rev-vdW-DF2 gives the reaction Mo((CH3)3CN)2Cl2* + Si(CH3)3* → Mo((CH3)3CN)2Cl* + SiCl(CH3)3* on Mo(110) (remark: this method missed its lab check) an activation barrier from the separately adsorbed reactants of 1.98 eV.

rev-vdW-DF2 gives the surface step CHCHCCHCHC* + O* → CCHCHCCHC* + OH* on the (101̄1) face of ruthenium (remark: this method missed its lab check) an activation barrier from the separately adsorbed reactants of 1.51 eV.